DFT results

Compound & System & Method & Remark & Result \\
\hline
bare Cu(111) & reaction Hf(NMe2)4 → C8H23HfN4* + H* (by C-H scission; Hf(NMe2)4 = tetrakis(dimethylamido)hafnium) at a full inhibitor layer of diethyl sulfide (bound by Et2S → C4H9S* + ½ H2; 2.7 per nm²), less one molecule per cell,, 1.48 nm² cell, gas at 10 Pa & transition-state theory on r2SCAN+rVV10 & not checked against measurements; assumes that the H is carried off; with estimated vibrations & log10(net TOF / s⁻¹) at 150 °C, without competing reactions -6.9; log10(net TOF / s⁻¹) at 250 °C, without competing reactions -6.6; log10(net TOF / s⁻¹) at 350 °C, without competing reactions -6.4 \\
methylated amorphous SiO2 (a model of SiOCH), with 2.8 Si-CH3 and 1.4 OH per nm² & reaction tBuCOOH → O2CtBu* + H* (by O-H scission, opening one of the surface's Si-O bonds; tBuCOOH = pivalic acid), 1.45 nm² cell, gas at 10 Pa & transition-state theory on optB88-vdW//r2SCAN+rVV10 & r2SCAN+rVV10 missed its lab check on sticking probabilities; one patch of a glass that a learned potential made; the product can fall back, so it assumes a further step that takes 1 s; the slab may have a lower form; with estimated vibrations & log10(net TOF / s⁻¹) at 150 °C, without competing reactions -4.6; log10(net TOF / s⁻¹) at 250 °C, without competing reactions -6.5; log10(net TOF / s⁻¹) at 350 °C, without competing reactions -7.7; log10(net TOF / s⁻¹) at 450 °C, without competing reactions -8.7 \\
amorphous Si3N4 film surface with NH2 and NH site densities of 4.3 and 4.3 nm⁻², respectively & reaction N-H* + Ru(EtCp)(dmpd) → N-Ru(dmpd)* + EtCpH (Ru(EtCp)(dmpd) = (2,4-dimethylpentadienyl)(ethylcyclopentadienyl)ruthenium), supercell area 1.16 nm², p_gas = 10 Pa & transition-state theory on optB88-vdW//r2SCAN+rVV10 & r2SCAN+rVV10 missed its lab check on sticking probabilities; crowded by its periodic images; its edge-sharing tetrahedra may be unusually reactive; one patch of a glass that a learned potential made; the slab has a lower form; with estimated vibrations & log10(net TOF / s⁻¹) at 150 °C, without competing reactions -14.2; log10(net TOF / s⁻¹) at 250 °C, without competing reactions -11.4; log10(net TOF / s⁻¹) at 350 °C, without competing reactions -9.7; log10(net TOF / s⁻¹) at 450 °C, without competing reactions -8.4 \\
clean TiN (100) facet & reaction MoCp2H2 → C10H11Mo* + H* (by C-H scission, with the H going to the surface's N; MoCp2H2 = bis(cyclopentadienyl)dihydridomolybdenum), supercell area 1.16 nm², p_gas = 10 Pa & transition-state theory on rev-vdW-DF2//r2SCAN+rVV10 & this method missed its lab check on sticking probabilities; a higher saddle may lie on the way; crowded by its periodic images; the adsorbed molecule has a nearly broken bond; the product can fall back, so it assumes a further step that takes 1 s; with estimated vibrations & log10(net TOF / s⁻¹) at 150 °C, without competing reactions -12.4; log10(net TOF / s⁻¹) at 250 °C, without competing reactions -9.9; log10(net TOF / s⁻¹) at 350 °C, without competing reactions -8.3; log10(net TOF / s⁻¹) at 450 °C, without competing reactions -8.3 \\